First-principles data

| Crystal | Case | Method | Remark | Reverse barrier [eV] |
|---|---|---|---|---|
| Si dangling bond (three Si back bonds) near the interface of HfO2/SiO2/Si(001) | 0.4 Å into the Si from interface 1, the upper (001) face of Si against SiO2, total charge +1, reaction: Si-H + H on an anion → bare Si + H2 | HSE06 | one path at one site in one model; the products have a lower arrangement; this method missed its lab check | 0.79 |